According to r2SCAN+D3(BJ), HfSn2S2Te3Se in Cm (remark: doubtful: it includes the strain energy of another functional's geometry) has a HfSn2S2Se4–HfSn2S2Te4 mixing energy (Cm endmembers as reference) of -12.56 meV atom⁻¹. At the LDA level, HfSn2S2Te2Se2 in Cm (remark: doubtful: it includes the strain energy of another functional's geometry) shows a HfSn2S2Se4–HfSn2S2Te4 mixing energy (Cm endmembers as reference) of -0.373 meV atom⁻¹.